DFT results

Q: What does r2SCAN give for ZnCuF6 in R-3, #148?
A: The electrons per atom (filled shells, Cu 3d) is 8.6, the band centre from the Fermi level (filled shells, Cu 3d) is -3.92 eV, the electrons per atom (filled shells, Zn 3d) is 9.8, the band centre from the Fermi level (filled shells, Zn 3d) is -4.04 eV, the electrons per atom (filled shells, F 2p) is 5.6 and the band centre from the Fermi level (filled shells, F 2p) is -2.36 eV.

Task: estimate the r2SCAN result for In2Au8Sb in P-1, #2.
Answer: electrons per atom (filled shells, Sb 5s) 1.8, band centre from the Fermi level (filled shells, Sb 5s) -9.46 eV, electrons per atom (filled shells, Sb 5p) 3.5 and band centre from the Fermi level (filled shells, Sb 5p) -3.90 eV

Task: estimate the r2SCAN result for TaIrRhO6 in P42nm, #102.
Answer: electrons per atom (filled shells, O 2p) 4.9 and band centre from the Fermi level (filled shells, O 2p) -4.96 eV

Task: estimate the r²SCAN+rVV10 result for C5H7Cl4N2Sb in P21/c, #14.
Answer: electrons per atom (filled shells, Sb 5s) 1.9, band centre from the valence band top (filled shells, Sb 5s) -7.10 eV, electrons per atom (filled shells, Sb 5p) 1.7, band centre from the valence band top (filled shells, Sb 5p) -3.51 eV, electrons per atom (filled shells, C 2p) 2.8 and band centre from the valence band top (filled shells, C 2p) -5.14 eV

Task: estimate the r2SCAN result for ThWB4 in Cmmm.
Answer: electrons per atom (filled shells, B 2p) 2.4 and band centre from the Fermi level (filled shells, B 2p) -4.64 eV

Task: estimate the r²SCAN+U result for Na4Al3CrP8O28 in P1, #1.
Answer: electrons per atom (filled shells, Al 3p) 0.8, band centre from the valence band top (filled shells, Al 3p) -6.09 eV, electrons per atom (filled shells, Cr 3d) 4.0, band centre from the valence band top (filled shells, Cr 3d) -2.07 eV, electrons per atom (filled shells, P 3p) 1.1 and band centre from the valence band top (filled shells, P 3p) -6.02 eV

Q: What does r2SCAN give for BaAg4Ge in Cmcm?
A: The electrons per atom (filled shells, Ba 5p) is 6.0, the band centre from the Fermi level (filled shells, Ba 5p) is -14.07 eV, the electrons per atom (filled shells, Ag 4d) is 9.9, the band centre from the Fermi level (filled shells, Ag 4d) is -4.93 eV, the electrons per atom (filled shells, Ge 4s) is 1.7 and the band centre from the Fermi level (filled shells, Ge 4s) is -8.44 eV.

Q: What does r²SCAN+rVV10 give for CHF2KO4S2 in P21/c, #14?
A: The electrons per atom (filled shells, K 3p) is 6.0, the band centre from the valence band top (filled shells, K 3p) is -11.41 eV, the electrons per atom (filled shells, H 1s) is 0.6, the band centre from the valence band top (filled shells, H 1s) is -6.28 eV, the electrons per atom (filled shells, C 2p) is 3.6 and the band centre from the valence band top (filled shells, C 2p) is -3.64 eV.

Task: estimate the r2SCAN result for ZnRhYLa in F-43m, #216.
Answer: electrons per atom (filled shells, La 5d) 2.6, band centre from the Fermi level (filled shells, La 5d) -2.09 eV, electrons per atom (filled shells, La 4f) 0.2, band centre from the Fermi level (filled shells, La 4f) -1.64 eV, electrons per atom (filled shells, Y 4d) 2.1 and band centre from the Fermi level (filled shells, Y 4d) -2.09 eV

Task: estimate the r²SCAN+rVV10 result for K2Cu2MgCl6 in C2/m.
Answer: electrons per atom (filled shells, K 3p) 6.0, band centre from the valence band top (filled shells, K 3p) -13.46 eV, electrons per atom (filled shells, Cu 3d) 9.8, band centre from the valence band top (filled shells, Cu 3d) -0.93 eV, electrons per atom (filled shells, Cl 3p) 5.7 and band centre from the valence band top (filled shells, Cl 3p) -3.76 eV

Task: estimate the r2SCAN result for Cr2ScK3Se6 in C2/m, #12.
Answer: electrons per atom (filled shells, K 3p) 6.0, band centre from the valence band top (filled shells, K 3p) -14.05 eV, electrons per atom (filled shells, Sc 3d) 1.6, electrons per atom (filled shells, Cr 3d) 4.7, band centre from the valence band top (filled shells, Cr 3d) -1.96 eV and electrons per atom (filled shells, Se 4p) 4.9

Task: estimate the r2SCAN result for Pd4Ti2HfAs4 in Pm, #6.
Answer: electrons per atom (filled shells, As 4s) 1.6, band centre from the Fermi level (filled shells, As 4s) -12.10 eV, electrons per atom (filled shells, As 4p) 3.8 and band centre from the Fermi level (filled shells, As 4p) -4.19 eV

Q: What does r²SCAN+rVV10 give for TlSnAsTe3 in P21/m?
A: The electrons per atom (filled shells, Tl 6s) is 1.9, the band centre from the Fermi level (filled shells, Tl 6s) is -5.37 eV, the electrons per atom (filled shells, Tl 6p) is 1.2, the band centre from the Fermi level (filled shells, Tl 6p) is -4.40 eV, the electrons per atom (filled shells, Sn 5s) is 1.8 and the band centre from the Fermi level (filled shells, Sn 5s) is -6.21 eV.

Q: What does r2SCAN give for IrAg3Br2F6 in C2/m, #12?
A: The electrons per atom (filled shells, Ag 4d) is 9.8, the band centre from the valence band top (filled shells, Ag 4d) is -2.25 eV, the electrons per atom (filled shells, Ir 5d) is 6.2, the band centre from the valence band top (filled shells, Ir 5d) is -4.34 eV, the electrons per atom (filled shells, Br 4p) is 5.4 and the band centre from the valence band top (filled shells, Br 4p) is -2.64 eV.

Q: What does r2SCAN give for IrBaO5 in P-1, #2?
A: The electrons per atom (filled shells, Ba 5p) is 5.9, the band centre from the valence band top (filled shells, Ba 5p) is -11.04 eV, the electrons per atom (filled shells, Ir 5d) is 5.7, the band centre from the valence band top (filled shells, Ir 5d) is -6.52 eV, the electrons per atom (filled shells, O 2p) is 4.8 and the band centre from the valence band top (filled shells, O 2p) is -3.05 eV.

Q: What does r2SCAN give for ZnBa2B2S6 in C2/m, #12?
A: The electrons per atom (filled shells, Ba 5p) is 6.0, the band centre from the valence band top (filled shells, Ba 5p) is -12.19 eV, the electrons per atom (filled shells, Zn 3d) is 10, the band centre from the valence band top (filled shells, Zn 3d) is -6.75 eV, the electrons per atom (filled shells, B 2p) is 2.3 and the electrons per atom (filled shells, S 3p) is 4.9.

Task: estimate the r2SCAN result for GaCaGe3 in P21/m, #11.
Answer: electrons per atom (filled shells, Ge 4p) 3.0 and band centre from the Fermi level (filled shells, Ge 4p) -3.35 eV

Task: estimate the r2SCAN result for ZnPd2 in Pnma, #62.
Answer: electrons per atom (filled shells, Pd 4d) 9.5, band centre from the Fermi level (filled shells, Pd 4d) -2.65 eV, electrons per atom (filled shells, Zn 3d) 10 and band centre from the Fermi level (filled shells, Zn 3d) -7.05 eV

Q: What does r2SCAN give for ZnAu2Ba in Pnma, #62?
A: The electrons per atom (filled shells, Ba 5p) is 6.0, the band centre from the Fermi level (filled shells, Ba 5p) is -13.98 eV, the electrons per atom (filled shells, Au 5d) is 9.8, the band centre from the Fermi level (filled shells, Au 5d) is -4.63 eV, the electrons per atom (filled shells, Zn 3d) is 10 and the band centre from the Fermi level (filled shells, Zn 3d) is -7.55 eV.

Q: What does r2SCAN give for Y4AuGa12 in Im-3m?
A: The electrons per atom (filled shells, Ga 4p) is 2.1 and the band centre from the Fermi level (filled shells, Ga 4p) is -3.66 eV.

Q: What does r2SCAN give for Rh5NbHf2 in Pbam, #55?
A: The electrons per atom (filled shells, Hf 5d) is 2.8, the band centre from the Fermi level (filled shells, Hf 5d) is -3.29 eV, the electrons per atom (filled shells, Nb 4d) is 3.9, the band centre from the Fermi level (filled shells, Nb 4d) is -3.55 eV, the electrons per atom (filled shells, Rh 4d) is 8.3 and the band centre from the Fermi level (filled shells, Rh 4d) is -3.08 eV.

Q: What does r2SCAN give for Sr4PdIn3 in Pmm2?
A: The electrons per atom (filled shells, Pd 4d) is 9.6, the band centre from the Fermi level (filled shells, Pd 4d) is -2.76 eV, the electrons per atom (filled shells, In 5s) is 1.5, the band centre from the Fermi level (filled shells, In 5s) is -5.29 eV, the electrons per atom (filled shells, In 5p) is 2.8 and the band centre from the Fermi level (filled shells, In 5p) is -1.38 eV.

Q: What does r2SCAN give for CsV2O13I3 in Ima2, #46?
A: The electrons per atom (filled shells, O 2p) is 4.8 and the band centre from the valence band top (filled shells, O 2p) is -2.59 eV.

Task: estimate the r2SCAN result for SnTiZr2 in P4/mmm, #123.
Answer: electrons per atom (filled shells, Sn 5p) 3.2 and band centre from the Fermi level (filled shells, Sn 5p) -3.00 eV